Computed values

CuAlTeSe (Cc), carriers: electrons by PBEsol, with the gap widened to HSE06's -> ion-clamped dielectric constant (Eg increased to the HSE06 value) 7.4, static dielectric constant ε0 with a scissor correction to the HSE06 gap 9.2
NaInO2 (R-3m), carriers: electrons by PBEsol, with the gap widened to HSE06's -> ion-clamped dielectric constant (Eg increased to the HSE06 value) 3.5, static dielectric constant ε0 with a scissor correction to the HSE06 gap 9.8
CuBTe2 (I-42d), carriers: holes by PBEsol, with the gap widened to HSE06's -> ion-clamped dielectric constant (Eg increased to the HSE06 value) 10.7, static dielectric constant ε0 with a scissor correction to the HSE06 gap 10.9
silver aluminum telluride (P-4m2), carriers: holes by PBEsol, with the gap widened to HSE06's -> ion-clamped dielectric constant (Eg increased to the HSE06 value) 7.5, static dielectric constant ε0 with a scissor correction to the HSE06 gap 9.4
MgCd3Te4 (P-43m) by PBEsol, with the gap widened to HSE06's -> ion-clamped dielectric constant (Eg increased to the HSE06 value) 6.6, static dielectric constant ε0 with a scissor correction to the HSE06 gap 9.5
2H-molybdenum disulfide, carriers: holes by PBEsol, with the gap widened to HSE06's -> ion-clamped dielectric constant (Eg increased to the HSE06 value) 10.7, static dielectric constant ε0 with a scissor correction to the HSE06 gap 10.8
CaSnN2 (R-3m), carriers: electrons by PBEsol, with the gap widened to HSE06's -> ion-clamped dielectric constant (Eg increased to the HSE06 value) 6.4, static dielectric constant ε0 with a scissor correction to the HSE06 gap 22.2
CsRhTe2 (R-3m), carriers: electrons by PBEsol, with the gap widened to HSE06's -> ion-clamped dielectric constant (Eg increased to the HSE06 value) 13.2, static dielectric constant ε0 with a scissor correction to the HSE06 gap 16.1
CsPrMgCd2S5 (P3m1), carriers: electrons by PBEsol, with the gap widened to HSE06's (remark: 4f levels left out) -> ion-clamped dielectric constant (Eg increased to the HSE06 value) 4.7, static dielectric constant ε0 with a scissor correction to the HSE06 gap 11.1
wurtzite beryllium telluride (P6_3mc) by PBEsol, with the gap widened to HSE06's -> ion-clamped dielectric constant (Eg increased to the HSE06 value) 6.8, static dielectric constant ε0 with a scissor correction to the HSE06 gap 7.9
alpha-titanium nitride bromide (Pmmn), carriers: electrons by PBEsol, with the gap widened to HSE06's -> ion-clamped dielectric constant (Eg increased to the HSE06 value) 7.0, static dielectric constant ε0 with a scissor correction to the HSE06 gap 33.9
zinc gallate spinel, carriers: electrons by PBEsol, with the gap widened to HSE06's -> ion-clamped dielectric constant (Eg increased to the HSE06 value) 3.7, static dielectric constant ε0 with a scissor correction to the HSE06 gap 10.7
GaSbSe (Pnma), carriers: holes by PBEsol, with the gap widened to HSE06's -> ion-clamped dielectric constant (Eg increased to the HSE06 value) 11.5, static dielectric constant ε0 with a scissor correction to the HSE06 gap 14.6
1T-platinum disulfide by PBEsol, with the gap widened to HSE06's -> ion-clamped dielectric constant (Eg increased to the HSE06 value) 17.6, static dielectric constant ε0 with a scissor correction to the HSE06 gap 19.0
MgGa2SnN4 (I-42m) by PBEsol, with the gap widened to HSE06's -> ion-clamped dielectric constant (Eg increased to the HSE06 value) 5.5, static dielectric constant ε0 with a scissor correction to the HSE06 gap 10.0
InGa3N4 (Pmn2_1) by PBEsol, with the gap widened to HSE06's -> ion-clamped dielectric constant (Eg increased to the HSE06 value) 5.6, static dielectric constant ε0 with a scissor correction to the HSE06 gap 10.6
Ge5S6 (F-43m), carriers: both by PBEsol, with the gap widened to HSE06's -> ion-clamped dielectric constant (Eg increased to the HSE06 value) 5.2, static dielectric constant ε0 with a scissor correction to the HSE06 gap 7.1
HgCd3S4 (P-43m) by PBEsol, with the gap widened to HSE06's -> ion-clamped dielectric constant (Eg increased to the HSE06 value) 6.0, static dielectric constant ε0 with a scissor correction to the HSE06 gap 11.1